First-principles data

1. tetragonal SrTiO$_{3}$, F$_\text{O}$-Al$_\text{Ti}$ pair, spin-1/2 center with net charge +1 and roughly C1 symmetry, at the O position surrounded by 4 Sr and 2 Ti at 2.49 Å on average: PBEsol on HSE06 geometries (remark: some of the distortion may be the host's own) spin population summed over all Al atoms -0.01 electrons, spin population summed over all F atoms 0.00 electrons, spin population summed over all O atoms 1.05 electrons, spin population summed over all Sr atoms -0.01 electrons, spin population summed over all Ti atoms -0.04 electrons
2. sapphire (Al$_{2}$O$_{3}$), Co$_\text{Al}$, charge state -2, total spin 1, approximate point group C3: HSE06 spin population summed over all Al atoms -0.01 electrons, spin population summed over all Co atoms 1.89 electrons, spin population summed over all O atoms 0.12 electrons